DFT results

Crystal, Space group, System, Theory, Formation energy E_f [eV]
orthorhombic InSc₃N₄, "Pmmm, No. 47", "neutral scandium vacancy defect (site 2 of 2), 32-atom cell, from the pure elements", MACE-MPA-0+D3(BJ) (machine-learned potential), 7.96